DFT results

## Zr₂TaNi (P4/mmm)
DFT (r2SCAN) results
V/N: 18.4 Å³/atom

## Laves phase U₂Fe₃Ge
DFT (r2SCAN) results
bare conduction-electron plasma energy Ep: 2.41 eV
lowest principal unscreened plasma frequency: 2.16 eV
lowest bulk plasmon energy: 16.50 eV
−ε′/ε″ (633 nm): 0.10
solar absorptivity of the opaque material: 39 %
visible light transmittance of a 10 nm film: 17 %